Calculated properties

| Formula | Case | Functional | Remark | Result |
|---|---|---|---|---|
| the seventh intermediate in the aqueous cleavage of the Si-N bond of Si(NH2)2(OH)-N(SiH3)2 (a cluster model of silicon nitride) by water (helped by H3PO4) | 3 further explicit waters, etchant at 1 mol/L, associative path; at this point: adduct | B3LYP-D4/C-PCM | - | Si–N distance to the leaving group 1.894 Å |
| a-In–Ga–Zn–O with cation ratio In:Ga:Zn = 2:2:1 | O atom (bonded to 3 In and 1 Ga; 2.75 Å from the defect) at interstitial H (charge -1; as H on metal; nearest metals In at 1.9 Å, In at 2.0 Å, Ga at 2.6 Å, Ga at 3.1 Å and In at 3.1 Å) | DFT (r2SCAN) | such values missed their lab check; a learned potential made the glass; usually not the lowest form at this charge; the sign means little, as η is near 1 | electric quadrupole coupling constant C_Q of the O-17 nucleus -2.66 MHz; asymmetry parameter η of the electric field gradient tensor 0.91 |
| amorphous SiO2 with an OH coverage of 4.1 nm⁻² | etch step (*O)3Si(OH) + HBr(g) → (*O)3SiBr + H2O(g) (HBr replacing OH), site with one Si atom initially bonded to four O atoms (1.59, 1.61, 1.64, 1.65 Å), 1.45 nm² surface cell | ωB97M-V//r2SCAN+rVV10 with a CCSD(T) cluster correction | r2SCAN+rVV10 missed its lab check on barriers; a lower path may exist; one patch of a glass that a learned potential made; one site of one small amorphous model; the surface is metastable, as it has a lower form | activation energy Ea, referenced to the adsorbed state 1.35 eV; ETS − E_separated reactants 1.01 eV; transition-state energy relative to the adsorbed products 0.63 eV; overall energy barrier, desorption included (largest energy rise from any state to any later state) 1.35 eV |
| a-In–Ga–Zn–O with cation ratio In:Ga:Zn = 5:1:3 | In atom (bonded to 4 O; to 5 O without the defect; 3.86 Å from the defect) at an O vacancy holding one H (charge -1; as H on metal; the missing O was bonded to 3 In and 1 Zn; nearest metals In at 1.9 Å, Zn at 2.3 Å, In at 2.3 Å, In at 2.5 Å and In at 3.7 Å) | HSE06 on r2SCAN geometries | such values missed their lab check, which had only other elements; a learned potential made the glass; it may ionize in a larger cell; metals trap two of the electrons, and in HSE06 such forms are almost never as stable as charge +1 | ¹¹⁵In quadrupole coupling C_Q (eQV_zz/h) 301 MHz |
| interstitial H in amorphous In-Ga-Zn oxide (In:Ga:Zn = 1:1:2) | - | DD-PBE0 | a learned potential made the glass; not checked against measurements | σ over sites of the lowest single-hop barrier, proton hopping to another O, charge +1 0.24 eV |
| amorphous Si3N4 with 4.3 NH2 and 4.3 NH per nm², carrying the product of N-H* + Mo(NtBu)2(NMe2)2 → N-Mo(NtBu)2(NMe2)* + HNMe2 | reaction Mo(NtBu)2(NMe2)* + H2 → MoH(NtBu)2* + HNMe2, in-plane cell area 2.33 nm², pressure of the gas 10 Pa | transition-state theory on r2SCAN+rVV10 | not checked against measurements; its edge-sharing tetrahedra may be unusually reactive; one patch of a glass that a learned potential made; the adsorbed and transition states count from slightly different forms of the surface; the reference surface relaxed to a lower form; the slab has a lower form | activation energy of the reaction from the adsorbed state, from the local Arrhenius slope at 250 °C 1.31 eV; log10 of the prefactor of the reaction from the adsorbed state in s⁻¹ at 250 °C 10.1; log10[k(250 °C)/s⁻¹] for the adsorbed precursor state reacting -2.5 |
| NH2⁺ + TiF + 2e⁻ fragmentation channel of gas-phase TiF(NH2) under electron impact | - | CCSD(T)//ωB97X-D3(BJ) | not checked against measurements | thermochemical reaction threshold ΔE(0 K) 15.32 eV |
| GeCl4 adsorbed on the clean NiSi(010) surface, indexed in the Pnma setting with b shortest | coverage 0.89 per nm², reacted: split into GeCl3 (on Ni and Si) and Cl (on Si), 1 Ge-Cl bond opened | r2SCAN+rVV10 | not checked against measurements; the thin slab distorts; the surface is metastable, as it has a lower form; other products may be lower | reactive adsorption energy relative to the gas-phase molecule (negative = exothermic) -3.54 eV |
| dissociative electron capture by B(OH2) in the gas phase to form B⁻ and H2O | - | PBE0-D3(BJ)//ωB97X-D3(BJ) | not checked against measurements; the neutral has a lower form | thermochemical reaction threshold ΔE(0 K) -0.11 eV |
| wurtzite-type Al0.67Sc0.33N(0001) capacitor with Ti-terminated TiN(111) electrodes at zero bias | 8 cation planes thick, ordered alloy with zigzag chains of the rarer cation, at -1% biaxial strain, rock-salt TiN strained to fit the film, abrupt single-domain model, at the interface that the polarization points toward | r2SCAN+rVV10 | not checked against measurements; the electrode is strained by up to 6.5% | areal density of Sc(film)–Ti(electrode) contacts 25.8 per nm²; smallest interatomic separation between film-side Sc and electrode-side Ti 2.77 Å; average Sc(film)–Ti(electrode) contact distance 3.67 Å; areal density of Al(film)–Ti(electrode) contacts 22.1 per nm²; smallest interatomic separation between film-side Al and electrode-side Ti 3.01 Å; average Al(film)–Ti(electrode) contact distance 3.03 Å |
| wurtzite CoO(0001) with 5.7 bridging OH per nm² (a model of native cobalt oxide) | HfCl4 adsorbed on a full inhibitor layer of acetylacetone (enol) (bound by Hacac + OH* → C5H7O2* + H2O; 2.8 per nm²), less one molecule per cell,, 1.40 nm² supercell | transition-state theory on r2SCAN+rVV10 | not checked against measurements; with estimated vibrations | log10 of the desorption prefactor of the molecularly adsorbed species in s⁻¹ at 250 °C 17.9 |
| amorphous Ga2O3 | O atom (bonded to 3 Ga; 2.37 Å from the defect) at an O vacancy (charge +2; the missing O was bonded to 3 Ga; nearest metals Ga at 2.0 Å, Ga at 2.1 Å, Ga at 2.7 Å, Ga at 3.0 Å and Ga at 3.0 Å) | DFT (r2SCAN) | such values missed their lab check; a learned potential made the glass | electric quadrupole coupling constant C_Q of the O-17 nucleus 5.59 MHz; asymmetry parameter η of the electric field gradient tensor 0.32 |
| isolated neutral Mn–Bi atom pair | lowest electronic state found, positive when Bi carries the partial positive charge | scalar-relativistic r2SCAN | - | μ(R = 0.35 Å) -1.58 D; μ(R = 0.4 Å) 1.03 D; μ(R = 0.45 Å) 2.51 D; μ(R = 0.5 Å) 3.56 D; μ(R = 0.6 Å) 3.87 D; μ(R = 0.7 Å) 0.30 D |
| HfO2 in the polar orthorhombic (Pca2₁) phase with anion-site N (3.12%) and compensating vacancies on 1.56% of the O sites | +2% biaxially strained (111) film, modeled with a cell of Hf32O61N2 | r2SCAN+rVV10 | - | Born effective charge Z* of Hf (average) 5.15 e; Born effective charge Z* of O (average) -2.60 e; Born effective charge Z* of N (average) -3.04 e |
| Ru on Mo's site in amorphous Mo2C | mean over sites | RPBE on r2SCAN geometries | not checked against measurements; a learned potential made the glass; sites were chosen for an easy hop of the host's atom | jump barrier into an adjacent molybdenum vacancy 0.83 eV |
| short-circuited Ir/o-Hf0.5Zr0.5O2/Ir heterostructure (polar Pca2_1 phase, all layers (111)-oriented) | 8 cation planes thick, ordered alloy, fcc Ir strained to fit the film, abrupt single-domain model, polarization counted from cubic fluorite, at the interface that the polarization points away from | r2SCAN+rVV10 | not checked against measurements | interlayer spacing between the last cation layer of the film and the first electrode layer 2.95 Å; out-of-plane buckling of the electrode's atomic layer adjacent to the film 0.16 Å; total Bader charge in the interface-side half of the electrode slab 0.70 e/nm²; average Bader charge per O atom in the film's outermost O layer -1.21 e; maximum height of the film's O atoms above its outermost cation plane 1.01 Å |